Computed values

CsSb2Br7 (space group P-1) was studied in DFT (r2SCAN), where its r²SCAN bandgap excluding SOC equals 2.97 eV.
Within r2SCAN+U, Rb3La3PuO8 (rubidium lanthanum plutonium oxide) (space group R-3m) is found to have a total magnetic moment per atom of 0.3 Bohr magnetons per atom.
Within r2SCAN+U, NiSb3(PO4)6 (space group R3) is found to have a P 3p PDOS per atom integrated over occupied states of 1.1, a mean energy of the filled phosphorus 3p states measured from the valence band edge of -5.31 eV, an O 2p PDOS per atom integrated over occupied states of 5.0 and a mean energy of the filled oxygen 2p states measured from the valence band edge of -2.97 eV.
Within r2SCAN+rVV10, TlPuGeS3 (space group P2_1/m) is found to have a magnitude of the Pu spin magnetic moment with spin-orbit coupling of 4.49 Bohr magnetons.
intermetallic Sc3Mg2Pd4 (space group P-3m1) was studied in DFT (r2SCAN), where its mean atomic volume equals 18 A^3/atom.
Within DFT (r2SCAN), PdPt2B (palladium platinum boride) (space group Imma) is found to have an intensity reflection coefficient at 450 nm of 48 %, an intensity reflection coefficient at 550 nm of 56 %, an intensity reflection coefficient at 633 nm of 58 % and an intensity reflection coefficient at 650 nm of 58 %.
Ba2AmWO6 (barium americium tungsten oxide) (space group C2/m) was studied in r2SCAN+U, where its energy above the convex hull equals 20 meV/atom and its mass per unit volume equals 8.52 g cm⁻³.
Within DFT (r2SCAN), intermetallic ScIrSn2 (space group Cmcm) is found to have an EFG tensor eigenvalue Vzz for Sc of 4.46 ×10²¹ V/m², an EFG asymmetry parameter η at the Sc site of 0.87, a magnitude of the Sc quadrupole coupling constant of 23.7 MHz, a highest-frequency Sc NQR line of 4.67 MHz, an EFG tensor eigenvalue Vzz for Sn of 12.6 ×10²¹ V/m² and an EFG asymmetry parameter η at the Sn site of 0.22.